Calculations on P at the N position (next to 3 Mo and 2 Zr) in hexagonal MoZrN$_2$ [P$\bar{6}$m2] (1 in 16) with r²SCAN yield a cell length a of 3.666 angstrom, a length of lattice vector c of 4.546 angstrom, an avg. dopant–NN distance (5 neighbors) of 2.377 angstrom and a volumetric strain based on volume per atom of 3.249 %.

With r²SCAN, we obtain for tetragonal CuAgYLa [P4mm] a formation energy of -0.24 eV atom⁻¹.

Calculations on a neutral Ti vacancy (next to 2 C and 4 O) in triclinic Ti$_4$CO$_5$ [P$\bar{1}$] (30-atom cell, from the pure elements) with SevenNet-l3i5 (machine-learned potential) yield a defect formation energy of 3.03 eV.

Calculations on a neutral Cu vacancy in tetragonal Cu$_2$Ag [I4/mmm] (27-atom cell) with OFR2 yield an average DOS within approximately ±0.4 eV of the Fermi level of 0.280 states/eV per atom.

With HSE06, we obtain for Cd4ZnS5 [I-4] (remark: doubtful: it includes the strain energy of another functional's geometry) a formation energy of -0.78 eV atom⁻¹.

Calculations on the (100) surface of HfPd2Cu [I4/mmm] (5.9 Å film) with HISS+SOC (remark: doubtful: it includes the strain energy of another functional's geometry) yield an E$_{surf}$ of 2.06 J/m2.

With LDA, we obtain for the (110) surface of tetragonal Zn$_3$Pd$_2$Ti [P4mm] (6.7 Å film) (remark: doubtful: it includes the strain energy of another functional's geometry) an E$_{surf}$ of 1.76 J/m2.

With HISS, we obtain for the (111) surface of cubic Ni$_8$N [Fm$\bar{3}$m] (4.1 Å film) (remark: doubtful) a largest atomic spin magnetic moment of 0.910 μB.

Calculations on the (110) surface of orthorhombic PbBrI [Pnma] (10.0 Å film) with r²SCAN yield an avg. NN distance r$_{NN}$ of 2.944 angstrom, an extent of the slab's atomic coordinates along the surface normal of 9.492 angstrom and a shortest nearest-neighbor distance of 2.733 angstrom.

With PET-OMAD-S (machine-learned potential), we obtain for a neutral Cu vacancy (12-fold site) in hexagonal Cu$_5$Mg [P6/mmm] (36-atom cell, Cu-rich) a defect formation energy of 1.02 eV.

With GGA-PBEsol, we obtain for the (0001) surface of rhombohedral ZnCu$_2$Mg$_4$ [R$\bar{3}$m] (14.1 Å film) a work function φ of 3.38 eV.

Calculations on the (10$\bar{1}$0) surface of hexagonal In$_3$AuCa$_3$Ge$_2$ [P$\bar{6}$2m] (19.0 Å film) with GGA-PBEsol yield an average DOS within approximately ±0.2 eV of the Fermi level of 0.310 states/eV per atom.